First-principles data

Co3ZrSi2 (space group C2/m), neutral zirconium-on-cobalt antisite (site 1 of 5), 36-atom cell by GGA-PBEsol → density of states within about 0.4 eV of the Fermi level 0.675 states/eV per atom
Co5Hf2B4 (space group Fmmm), gold-on-cobalt substitution (site 1 of 3), 1 in 15 by rMS-RPBEl → density of states within about 0.4 eV of the Fermi level 0.486 states/eV per atom
WMnN2 (space group P6_3/mmc), molybdenum-on-tungsten substitution, 1 in 8 by r²SCAN → density of states within about 0.4 eV of the Fermi level 0.201 states/eV per atom, spin polarisation near the Fermi level -6.19 %, net spin moment of the cell 39.77 μB, largest spin moment on one atom 4.246 μB
BaSb3 (space group C2/m) by optB88-vdW → density of states within about 0.4 eV of the Fermi level 0.198 states/eV per atom
NiYGe (space group Pnma), neutral nickel-on-germanium antisite, 24-atom cell by GGA-PBEsol → density of states within about 0.4 eV of the Fermi level 0.628 states/eV per atom
CoCrTi2 (space group Fm-3m) by r²SCAN (remark: doubtful) → density of states within about 0.4 eV of the Fermi level 0.977 states/eV per atom, spin polarisation near the Fermi level -34.72 %, largest spin moment on one atom 2.272 μB
CoTa2Ti2 (space group I4/mmm), neutral titanium-on-tantalum antisite, 25-atom cell by SOGGA → density of states within about 0.4 eV of the Fermi level 1.184 states/eV per atom, spin polarisation near the Fermi level -1.40 %, largest spin moment on one atom 0.383 μB
La2MgSi2 (space group P4/mbm), neutral vacant lanthanum site, 30-atom cell by r²SCAN → density of states within about 0.4 eV of the Fermi level 0.489 states/eV per atom
Cu3Sc3SiGe2 (space group P31m), platinum-on-copper substitution, 1 in 9 by HSE → density of states within about 0.4 eV of the Fermi level 0.191 states/eV per atom
Mn2Fe5Ni7 (space group P4/mmm), Ag substituting for Ni (site 2 of 4), 14.3% Ag by GGA-PBEsol → density of states within about 0.4 eV of the Fermi level 1.043 states/eV per atom, spin polarisation near the Fermi level -2.97 %, largest spin moment on one atom 2.663 μB
Al2NiCo2IrTi2 (space group P-4m2) by r²SCAN (remark: doubtful: the average over energy may be far from the value at the Fermi level itself, and can even change the other way) → density of states within about 0.4 eV of the Fermi level 0.355 states/eV per atom, spin polarisation near the Fermi level 57.53 %
Sc4TaP5 (space group Immm) by LDA → density of states within about 0.4 eV of the Fermi level 0.307 states/eV per atom
γ-MoC, ruthenium-on-molybdenum substitution, 1 in 18 by HSE → density of states within about 0.4 eV of the Fermi level 0.134 states/eV per atom
InPtF6 (space group P-1) by HSE → density of states within about 0.4 eV of the Fermi level 0.302 states/eV per atom
Hf3TiSe6Te2 (space group P2/m), neutral Te vacancy, 24-atom cell by HSE06+D3(BJ) → density of states within about 0.4 eV of the Fermi level 0.224 states/eV per atom
PdPt2Si4 (space group R-3m), neutral interstitial silicon, 28-atom cell by HSE → density of states within about 0.4 eV of the Fermi level 0.236 states/eV per atom
AlNiCoRh (space group I-4m2), neutral nickel-on-aluminum antisite, 32-atom cell by GGA-PBEsol → density of states within about 0.4 eV of the Fermi level 1.171 states/eV per atom, spin polarisation near the Fermi level -41.67 %, largest spin moment on one atom 1.409 μB
ordered Ta0.25Nb1.75N (space group P3m1) by GGA-PBEsol → density of states within about 0.4 eV of the Fermi level 0.405 states/eV per atom
CuRh9Mn2 (space group P4/mmm) by vdW-DF2 → density of states within about 0.4 eV of the Fermi level 1.323 states/eV per atom, spin polarisation near the Fermi level 26.37 %, largest spin moment on one atom 2.659 μB
AlAuHf (space group P31m) by HSE → density of states within about 0.4 eV of the Fermi level 0.311 states/eV per atom
CoIr3 (space group P-6m2), iron-on-iridium substitution (next to 12 Ir), 1 in 27 by GGA-PBEsol → density of states within about 0.4 eV of the Fermi level 1.148 states/eV per atom, spin polarisation near the Fermi level 2.59 %, net spin moment of the cell 19.12 μB, largest spin moment on one atom 2.524 μB
Pd6ScSb (space group P4/mmm), neutral antimony-on-scandium antisite, 32-atom cell by r2SCAN+D3(BJ)-ATM → density of states within about 0.4 eV of the Fermi level 0.397 states/eV per atom
Sn4La10O3 (space group I4/mmm), neutral interstitial lanthanum, 34-atom cell by GGA-PBEsol → density of states within about 0.4 eV of the Fermi level 0.839 states/eV per atom
AuPd2Pt9 (space group P4/mmm), neutral vacant platinum site (site 2 of 4), 24-atom cell by SCAN+rVV10 → density of states within about 0.4 eV of the Fermi level 1.280 states/eV per atom
AlLa3O (space group Pm-3m) by OFR2 → density of states within about 0.4 eV of the Fermi level 0.703 states/eV per atom
Cr4TaTi (space group F-43m) by TM → density of states within about 0.4 eV of the Fermi level 0.725 states/eV per atom
B2 InRh by GGA-PBEsol → density of states within about 0.4 eV of the Fermi level 0.503 states/eV per atom
CuYMg (space group P-62m) by HSE → density of states within about 0.4 eV of the Fermi level 0.697 states/eV per atom, shear modulus (Hill average) 19.81 GPa, Young's modulus (Hill average) 53.41 GPa, elastic constant C11 81.36 GPa, elastic constant C12 39.78 GPa, elastic constant C13 53.58 GPa
Sn3TaS7Se (space group P3m1), niobium-on-tantalum substitution, 1 in 4 by HSE06+D3(BJ) → density of states within about 0.4 eV of the Fermi level 0.149 states/eV per atom
GaNi4Sc (space group F-43m), neutral vacant nickel site, 24-atom cell by MN12-L → density of states within about 0.4 eV of the Fermi level 0.716 states/eV per atom
Ga3B2P3Sb2 (space group R3m), aluminum-on-gallium substitution (next to 3 P), 16.7% Al by optB88-vdW → density of states within about 0.4 eV of the Fermi level 0.125 states/eV per atom
Ni2AuSn4 (space group R-3m), Mo substituting for Au, 1 in 4 by HSE → density of states within about 0.4 eV of the Fermi level 0.314 states/eV per atom